{"formula": "AlSiS", "sg": "No. 166", "xc": "r²SCAN+rVV10, at 300 K with vibrations", "volume at 300 K with vibrations by r2SCAN [Å³ per atom]": 21.60}
{"formula": "Hf3LaN4", "sg": "No. 166", "xc": "r²SCAN, at 300 K with vibrations", "volume at 300 K with vibrations by r2SCAN [Å³ per atom]": 13.04}